- BaCuO2 (space group Cmcm): r²SCAN+U computed least direct gap 1.64 eV, computed band gap with spin-orbit coupling 1.60 eV
- TiTaO4 (space group P-421m): r²SCAN+U, at 300 K with vibrations volume at 300 K with vibrations by r2SCAN+U 11.48 Å³ per atom
- Y5HfN6 (space group C2/m): r2SCAN meta-GGA volume 14.0 Å³ per atom
- RbNaIn2Te4 (space group P4/mcc): r²SCAN+rVV10 density 5.30 g/cm³, energy above competing phases 3 meV/atom, cohesive energy 2.97 eV/atom
- wolframite-type GaTaO4 (space group P2/c): r2SCAN meta-GGA lattice thermal conductivity along a at 300 K by the Boltzmann equation in r2SCAN 10.02 W/(m K), lattice thermal conductivity along b at 300 K by the Boltzmann equation in r2SCAN 6.74 W/(m K), lattice thermal conductivity along c at 300 K by the Boltzmann equation in r2SCAN 11.57 W/(m K), free path beyond which half of the heat is carried at 300 K by the Boltzmann equation in r2SCAN 40.7 nm, mean lattice thermal conductivity with one isotope of each element at 300 K by the Boltzmann equation in r2SCAN 9.47 W/(m K), share of the heat-carrying phonons' scattering that is by four-phonon collisions at 300 K by the Boltzmann equation in r2SCAN 3.5 %
- Sr2CdP2 (space group Cmc21): r2SCAN meta-GGA computed band gap 1.31 eV
- Mo4N2H (space group P-3m1), spin-orbit: if heavy: linear response in r²SCAN electron-phonon coupling λ 0.39
- Li10Au3Zn4GaAl2As10 (space group C2), (131) surface: r2SCAN meta-GGA surface energy 0.54 J/m²
- ordered Hf0.5Zr0.5Au2 (space group P4/mmm): r²SCAN, with independent particles film's extinction coefficient k at 248 nm 2.24, film's refractive index n at 248 nm 2.79
- RbGdTi2O6 (space group Cmc21): HSE06 hybrid DFT formation energy -3.06 eV per atom
- Sc2WB6 (space group P6/mmm): Boltzmann transport in two models of scattering (r²SCAN's bands fitted to HSE06's, with spin-orbit coupling) two-signed Seebeck coefficient at 600 K 0.0 μV/K
- InTeBr (space group P3m1): r²SCAN+rVV10 shear modulus 9 GPa, Young's modulus 24 GPa
- BeF2 (space group P42/nmc): r²SCAN+rVV10 bulk modulus 49 GPa; vs lab value: BeF2 (amorphous): bulk modulus 19 GPa (adiabatic)
- LiCd2AlTe4 (space group Pmn21): r²SCAN+rVV10 computed least direct gap 2.11 eV
- GeTe2O8 (space group Cc): r²SCAN+rVV10 magnetic moment 0.00 μB per atom
- Ba2Mg12Ge7 (space group P-6): HSE06 hybrid DFT volume 22.4 Å³ per atom